Simulation summary

Calculations on NiRuAs (nickel ruthenium arsenide) (space group #129) with r2SCAN yield a crystal density of 9.93 g cm⁻³, a cohesive energy of 4.74 eV/atom and a density of states at the Fermi energy of 1.08 per eV per atom.

With r2SCAN+rVV10, we obtain for Mn2TlAsTe (space group I4mm) a crystal density of 6.75 g cm⁻³, an E$_{compound}$ − E$_{competing}$ phases of -6 meV atom⁻¹ and a cohesive energy of 3.39 eV/atom.

Calculations on RbPbBr$_{3}$ (rubidium lead bromide) (space group #62) with r2SCAN+rVV10 yield a crystal density of 4.81 g cm⁻³, an E$_{compound}$ − E$_{competing}$ phases of 17 meV atom⁻¹ and a cohesive energy of 3.12 eV/atom.

Calculations on BeZr2N3F (space group P21) with r2SCAN yield a crystal density of 5.23 g cm⁻³ and a cohesive energy of 6.34 eV/atom.

With r2SCAN+D4, we obtain for La$_{2}$GeBr$_{2}$ (space group #166) a crystal density of 4.98 g cm⁻³ and an E$_{compound}$ − E$_{competing}$ phases of -10 meV atom⁻¹.

With PBE, we obtain for KSnAs (potassium tin arsenide) (space group #186) a crystal density of 3.95 g cm⁻³, an E$_{compound}$ − E$_{competing}$ phases of -40 meV atom⁻¹ and a cohesive energy of 2.74 eV/atom.

Calculations on Ti$_{3}$CrC$_{4}$ (titanium chromium carbide) (space group #221) with r2SCAN yield a crystal density of 5.15 g cm⁻³, a cohesive energy of 6.66 eV/atom and a density of states at the Fermi energy of 0.732 per eV per atom.

With r2SCAN+rVV10, we obtain for Y(OH)$_{3}$·H$_{2}$O (space group #7) a crystal density of 3.38 g cm⁻³ and a cohesive energy of 4.54 eV/atom.

With r2SCAN, we obtain for intermetallic K$_{2}$TlBi (space group #225) a crystal density of 5.58 g cm⁻³, an E$_{compound}$ − E$_{competing}$ phases of 88 meV atom⁻¹ and a cohesive energy of 1.85 eV/atom.

Calculations on RbFe$_{2}$OCl$_{5}$ (space group #2) with r2SCAN+U yield a crystal density of 2.48 g cm⁻³ and an E$_{compound}$ − E$_{competing}$ phases of 34 meV atom⁻¹.

Calculations on KY$_{2}$FeS$_{5}$ (potassium yttrium iron sulfide) (space group #156) with r2SCAN yield a crystal density of 3.38 g cm⁻³ and a cohesive energy of 4.90 eV/atom.

With r2SCAN, we obtain for Be$_{2}$Al$_{2}$O$_{5}$ (beryllium aluminum oxide) (space group #20) a crystal density of 3.53 g cm⁻³, an E$_{compound}$ − E$_{competing}$ phases of 150 meV atom⁻¹ and a cohesive energy of 6.25 eV/atom.

Calculations on BeIn$_{2}$S$_{4}$ (beryllium indium sulfide) (space group #227) with r2SCAN yield a crystal density of 4.39 g cm⁻³, an E$_{compound}$ − E$_{competing}$ phases of 89 meV atom⁻¹ and a cohesive energy of 3.72 eV/atom.

With r2SCAN, we obtain for Ca$_{3}$Zn$_{4}$Si$_{2}$ (calcium zinc silicide) (space group #44) a crystal density of 4.07 g cm⁻³, an E$_{compound}$ − E$_{competing}$ phases of 71 meV atom⁻¹, a cohesive energy of 2.77 eV/atom and a density of states at the Fermi energy of 0.37 per eV per atom.

With r2SCAN, we obtain for KCuNiO$_{3}$ (potassium copper nickel oxide) (space group #91) a crystal density of 4.23 g cm⁻³, an E$_{compound}$ − E$_{competing}$ phases of 43 meV atom⁻¹ and a cohesive energy of 4.11 eV/atom.

Calculations on Sr$_{2}$PdH$_{2}$O$_{2}$ (space group #139) with r2SCAN yield a crystal density of 5.86 g cm⁻³, an E$_{compound}$ − E$_{competing}$ phases of 93 meV atom⁻¹, a cohesive energy of 4.24 eV/atom and a density of states at the Fermi energy of 0.17 per eV per atom.

Calculations on Rb$_{2}$CdP$_{2}$O$_{7}$ (space group #14) with r2SCAN+rVV10 yield a crystal density of 3.73 g cm⁻³, an E$_{compound}$ − E$_{competing}$ phases of -18 meV atom⁻¹ and a cohesive energy of 4.85 eV/atom.

With PBE, we obtain for Ni2In-type MnCoGe a crystal density of 8.31 g cm⁻³, an E$_{compound}$ − E$_{competing}$ phases of 32 meV atom⁻¹, a cohesive energy of 4.38 eV/atom and a density of states at the Fermi energy of 0.77 per eV per atom.

Calculations on YRe$_{2}$B$_{2}$ (yttrium rhenium boride) (space group #70) (no spin) with r2SCAN yield a crystal density of 10.78 g cm⁻³, a cohesive energy of 6.64 eV/atom and a density of states at the Fermi energy of 0.46 per eV per atom.

Calculations on LiMgCo4 (space group F-43m) with r2SCAN yield a crystal density of 5.73 g cm⁻³, a cohesive energy of 3.60 eV/atom and a density of states at the Fermi energy of 0.658 per eV per atom.

Calculations on Cr2TeO6 (space group P42/mnm) with r2SCAN+rVV10 yield a crystal density of 5.85 g cm⁻³, an E$_{compound}$ − E$_{competing}$ phases of -82 meV atom⁻¹ and a cohesive energy of 4.96 eV/atom.

With r2SCAN+rVV10, we obtain for NaAuSi (sodium gold silicide) (space group #74) a crystal density of 6.23 g cm⁻³, a cohesive energy of 3.39 eV/atom and a density of states at the Fermi energy of 0.131 per eV per atom.

Calculations on Cd$_{2}$BP$_{5}$ (space group #82) with PBE yield a crystal density of 4.25 g cm⁻³, an E$_{compound}$ − E$_{competing}$ phases of 166 meV atom⁻¹ and a cohesive energy of 3.20 eV/atom.

Calculations on HfNI (space group R-3m) with r2SCAN+rVV10 yield a crystal density of 8.57 g cm⁻³, an E$_{compound}$ − E$_{competing}$ phases of 41 meV atom⁻¹ and a cohesive energy of 5.95 eV/atom.

With r2SCAN, we obtain for Th$_{6}$RuSi$_{2}$ (thorium ruthenium silicide) (space group #140) a crystal density of 10.81 g cm⁻³, an E$_{compound}$ − E$_{competing}$ phases of 71 meV atom⁻¹, a cohesive energy of 6.16 eV/atom and a density of states at the Fermi energy of 0.89 per eV per atom.

Calculations on Zr$_{3}$FeB$_{4}$ (zirconium iron boride) (space group #47) with PBE yield a crystal density of 6.54 g cm⁻³, an E$_{compound}$ − E$_{competing}$ phases of 57 meV atom⁻¹, a cohesive energy of 6.83 eV/atom and a density of states at the Fermi energy of 0.32 per eV per atom.

With PBE, we obtain for Er$_{3}$O$_{3}$BrCl$_{2}$ (space group #12) a crystal density of 6.05 g cm⁻³ and an E$_{compound}$ − E$_{competing}$ phases of 39 meV atom⁻¹.

With PBE, we obtain for Li3Mg3GaGe2 (space group P-62m) a crystal density of 3.18 g cm⁻³, a cohesive energy of 2.41 eV/atom and a density of states at the Fermi energy of 0.49 per eV per atom.

With PBE, we obtain for Ba4AuPbBi (space group I212121) a crystal density of 6.47 g cm⁻³, an E$_{compound}$ − E$_{competing}$ phases of 54 meV atom⁻¹, a cohesive energy of 3.00 eV/atom and a density of states at the Fermi energy of 0.21 per eV per atom.

With PBE, we obtain for intermetallic LiNi$_{2}$Ga (space group #139) a crystal density of 6.96 g cm⁻³, an E$_{compound}$ − E$_{competing}$ phases of -49 meV atom⁻¹, a cohesive energy of 3.77 eV/atom and a density of states at the Fermi energy of 0.30 per eV per atom.

When Rb2SiF6 (Fm-3m) is measured, the density is 3.332 g/cm³. Calculations on Rb$_{2}$SiF$_{6}$ (space group #225) with r2SCAN+rVV10 yield a crystal density of 3.64 g cm⁻³ and a cohesive energy of 4.77 eV/atom.

Calculations on MgMn$_{2}$Cl$_{6}$ (magnesium manganese chloride) (space group #12) with r2SCAN+rVV10 yield a crystal density of 2.86 g cm⁻³, an E$_{compound}$ − E$_{competing}$ phases of 0 meV atom⁻¹ and a cohesive energy of 3.70 eV/atom.